With PET-OMAD-S (machine-learned potential), we obtain for Be5Hf (P6/mmm) (remark: without LO-TO splitting) a highest-frequency Γ mode without LO–TO splitting of 713 1/cm.

With vdW-DF2, we obtain for TiSe2 (R3m) (remark: without LO-TO splitting) a highest-frequency Γ mode without LO–TO splitting of 260 1/cm.